Simulation summary

compound	space group	method	remark	energy of formation [eV per atom]
Nb3Ta3PtAl	R3	DFT-PBEsol	-	-0.31
TaTiS3Te	P3m1	SevenNet-l3i5 (machine-learned potential)	doubtful: it includes the strain energy of another functional's geometry	-0.90
Cd4S2TeSe	Amm2	DFT (LDA)	doubtful: it includes the strain energy of another functional's geometry	-0.51
tetragonal Ruddlesden-Popper Sr3Hf2O7	-	DFT (LDA)	doubtful: it includes the strain energy of another functional's geometry	-3.62
GeBiSb3S7	P3m1	rev-vdW-DF2	-	-0.37
Sn4Pb4C5Ge3	P3m1	rev-vdW-DF2	-	0.91
Sc2TiAlO6	Fm-3m	DFT-PBEsol	-	-2.90
Sc2InAlN4	P2/m	MACE-MPA-0+D3(BJ) (machine-learned potential)	-	-1.29
Cs4VO4	C2/c	PBE+U	-	-1.95
CaYGaO4	I4mm	MACE-MPA-0 (machine-learned potential)	-	-2.85
YInN2	Cm	PET-OMat-S (machine-learned potential)	-	-0.77
Pb2Zn3S4Se	R3m	PET-OMAD-S (machine-learned potential)	-	-0.54
Fe3Co2Mn	P4/mmm	DFT-PBE	-	0.01
Y2HfGeO7	Cm	DFT-PBE	-	-2.92
Fe3CoPt2	P3m1	PET-OMat-S (machine-learned potential)	-	0.02
PtCuCo	F-43m	PET-OMat-S (machine-learned potential)	-	0.44